First-principles data

| Formula | System | Method | Remark | Activation energy barrier [eV] |
|---|---|---|---|---|
| amorphous SiO2 with 4.1 OH per nm² | reaction C2F3O2* + H* → CF3COOH at a full inhibitor layer of CF3COOH (bound by CF3COOH + OH* → C2O2F3* + H2O; 3.4 per nm²), 1.45 nm² cell | rev-vdW-DF2//r2SCAN+rVV10 | r2SCAN+rVV10 missed its lab check on layers' densities and losses; a lower path may exist; one patch of a glass that a learned potential made; the products lie above the transition state; the slab has a lower form | 0.48 |